Task: estimate the r2SCAN result for CaAs3 (C2/m).
Answer: mean distance from the Ca site to its 10 nearest neighbours 3.255 Å